Simulation summary

NaGeO6I (space group P312, No. 149), -1% biaxial strain in the (0001) plane | sX-LDA | calculated E_gap: 5.49 eV
ZrNb4 (space group C2/m, No. 12), on the lattice of TiNb4 | DFT (r2SCAN) | average distance from each atom to its closest neighbor: 2.807 angstrom | mean distance d_avg of the 14 nearest atoms from the Zr site: 3.052 angstrom
InCu4Sn (space group F-43m) | WC (remark: doubtful: it includes the strain energy of another functional's geometry) | enthalpy of formation: -0.01 eV per atom
Ba2SrPbTe4 (space group P2/m) | DFT-PBEsol | mean atomic volume: 38.2 Å3/atom
GaCl (space group C2/m), +2.4% shear strain between [100] and [010] | rVV10 (remark: doubtful: it relaxed to a cell whose proportions differ from the given one's by over 8%; without LO-TO splitting) | highest-frequency Γ mode without LO–TO splitting: 291 cm^-1
Cs4ZnSb2 (space group R-3m, No. 166) | DFT (r2SCAN) | electron band mass: 0.29 m_0
RbNaS (space group P4/nmm) | hybrid DFT (HSE06) | calculated lowest direct bandgap: 3.438 eV
Y2AlN3 (space group Immm, No. 71), +2.4% biaxial strain in the (010) plane, other dimensions held | DFT (r2SCAN) | average distance from each atom to its closest neighbor: 2.284 angstrom | shortest N–X distance (X in the first shell): 2.230 angstrom | longest N–neighbour distance in the first coordination sphere: 2.509 angstrom
CaNi2Cd (space group R-3m, No. 166), on the lattice of BaNi2Cd | DFT (r2SCAN) | calculated E_gap: 0.00 eV
HfThI8 (space group I-4m2) | PET-MAD-S 1.6 (machine-learned potential) (remark: without LO-TO splitting) | highest-frequency Γ mode without LO–TO splitting: 161 cm^-1
Zn2SnGeN4 (space group I-4, No. 82) | DFT-PBEsol | bulk modulus B: 163 GPa
IrAgZn4Si2 (space group P-6m2, No. 187) | hybrid DFT (HSE06) | DOS near E_F (about ±0.2 eV): 0.193 states/eV per atom
Ca2LaSc (space group P4mm) | DFT-PBEsol | enthalpy of formation: 0.09 eV per atom
MnPtCu2 (space group I4/mmm, No. 139) | hybrid DFT (HSE06) | magnetization M: 1.13 μB per atom
NaLi2N9 (space group C2/m, No. 12) | r2SCAN+D3(BJ) | average high-frequency dielectric constant: 2.614 | directionally averaged long-wavelength refractive index: 1.617
ZrSn2Se6 (space group R-3, No. 148) | DFT (LDA) | mean atomic volume: 24.6 Å3/atom